First-principles data

[PBE+D3(BJ)] As2S3 [P-1], -2.25% uniaxial strain along [100]: hole mass (harmonic mean over directions) = 1.403 m_e, energy relative to the unstrained cell = 1.031 meV/atom, uniaxial stress, positive in tension = -0.530 GPa
[LDA] Bi2Al4AsSb [P-42m, No. 111]: hole mass (harmonic mean over directions) = 0.085 m_e, shear modulus (Hill average) = 31.35 GPa, Young's modulus (Hill average) = 79.06 GPa, elastic constant C11 = 84.23 GPa, elastic constant C12 = 40.85 GPa
[LDA] SiCO4 [Cmmm, No. 65]: hole mass (harmonic mean over directions) = 1.450 m_e
[PBE] SnHfO4 [Cmmm, No. 65]: hole mass (harmonic mean over directions) = 1.738 m_e
[r2SCAN] RuTiTe [F-43m, No. 216], +1.5% biaxial strain parallel to (111): hole mass (harmonic mean over directions) = 0.522 m_e, energy relative to the unstrained cell = 5.754 meV/atom, mean in-plane stress, positive in tension = 3.372 GPa
[r2SCAN+D3(BJ)] GaInS2 [P63mc, No. 186], -1.5% biaxial strain parallel to (0001): hole mass (harmonic mean over directions) = 0.432 m_e, energy relative to the unstrained cell = 4.428 meV/atom, mean in-plane stress, positive in tension = -1.928 GPa
[PBE] GeZn3O4 [P3m1]: hole mass (harmonic mean over directions) = 2.211 m_e
[PBE] Cu2LiNaTe2 [P-3m1, No. 164]: hole mass (harmonic mean over directions) = 0.235 m_e
[PBE] Sc2InN3 [Immm] (remark: doubtful): hole mass (harmonic mean over directions) = 0.586 m_e
[PBE] In2S3 [R-3c]: hole mass (harmonic mean over directions) = 0.694 m_e
[PBEsol+D3] BaSrIn2O5 [Cc], +0.5% uniaxial strain along [100] (remark: doubtful): hole mass (harmonic mean over directions) = 0.776 m_e
[PBE] ScInGa2O6 [Cm], +1% biaxial strain in the (001) plane (remark: doubtful): hole mass (harmonic mean over directions) = 0.989 m_e
[r2SCAN] cubic TiSrO3 [Pm-3m, No. 221], +2% uniaxial strain parallel to [001] (remark: doubtful): hole mass (harmonic mean over directions) = 1.177 m_e
[LDA] In2Mg3GeO8 [Cm, No. 8], lattice fixed to that of Cd3In2GeO8 (remark: doubtful): hole mass (harmonic mean over directions) = 7.212 m_e
[LDA] Al2ScGaO6 [R3, No. 146]: hole mass (harmonic mean over directions) = 1.612 m_e
[PW91] ZnMgO2 [Cm, No. 8], +4.5% strain along [001], no Poisson relaxation: hole mass (harmonic mean over directions) = 0.825 m_e